Calculated properties

PBEsol ΔSCF on r2SCAN+rVV10 geometries predicts that a W atom (in Cl4W; bonded to 4 Cl, and to 4 Pd of the surface) of the adsorbed product of the step WCl5 → WCl4* + Cl* on bare Pd(111) surface (0.95 nm⁻² coverage) (remark: not checked against measurements; the product may have lower forms; less sure for a transition metal in a compound) has an EB(W 4f7/2) + Φ(adsorbate-free surface) − EB(W 4f7/2 of W bonded to 6 F in gas-phase WF6) of -7.17 eV.
HSE06 ΔSCF on r2SCAN+rVV10 geometries predicts that a W atom (in F6W; bonded to 6 F, and to O of the surface) of reacted WF6 (turned into F6OW (with O from the slab, on Al)) on AlN(10-10) slab with each top Al terminated by a single OH and each top N by a single H (1.08 nm⁻² coverage) (remark: not checked against measurements; the surface is metastable, as it has a lower form; other products may be lower; less sure, as electrons probably drifted into a level that the hole pulls down; less sure for a transition metal in a compound) has a W 4f7/2 BE shift from W with 6 bonded F neighbors in WF6 vapor of -3.79 eV.
r2SCAN ΔSCF on r2SCAN+rVV10 geometries gives a W atom (bonded to 5 Cl, and to 2 Si and 2 Ni of the surface) of intact adsorbed WCl5 on bare (010) surface of NiSi (space group Pnma, b < a and b < c) (0.89 nm⁻² coverage) (remark: not checked against measurements; the thin slab distorts; the surface is metastable, as it has a lower form; at best metastable, as a reacted form is lower; about the mean of a spin-split line; less sure for a transition metal in a compound) an EB(W 4f7/2) + Φ(adsorbate-free surface) − EB(W 4f7/2 of W bonded to 6 F in gas-phase WF6) of -9.06 eV, an initial-state W 4f7/2 binding energy shift (vs. W bound to 6 F in gaseous WF6, work function of the adsorbate-free surface added) of -4.77 eV and a final-state (FS) term of the W 4f7/2 CLS (ref. W bound to 6 F in WF6 gas, adsorbate-free surface WF added) of -4.29 eV.
r2SCAN ΔSCF on r2SCAN+rVV10 geometries predicts that a W atom (in F5W; bonded to 5 F, and to O of the surface) of reacted WF6 (split into F5OW (with O from the slab, with no bond to the surface) and F (on Mg)) on hydroxyl-terminated MgO(111) with 13.1 bridging OH groups per square nanometer (1.09 nm⁻² coverage) (remark: not checked against measurements; other products may be lower; less sure, as electrons probably drifted into a level that the hole pulls down; less sure for a transition metal in a compound) has a W 4f7/2 BE shift from W with 6 bonded F neighbors in WF6 vapor of -5.97 eV and an electronic relaxation part of the tungsten 4f7/2 XPS shift, referenced to W attached to 6 F in WF6 vapour of -1.11 eV.
PBEsol ΔSCF on r2SCAN+rVV10 geometries predicts that a W atom (in Cl5W; bonded to 5 Cl, and to O of the surface) of reacted WCl6 (split into Cl5W (on O and Zr) and Cl (on Zr)) on ZrO2(-111) (monoclinic, clean surface) (0.75 nm⁻² coverage) (remark: not checked against measurements; other products may be lower; less sure, as electrons probably drifted into a level that the hole pulls down; less sure for a transition metal in a compound) has a W 4f7/2 BE shift from W with 6 bonded Cl neighbors in WCl6 vapor of -1.89 eV.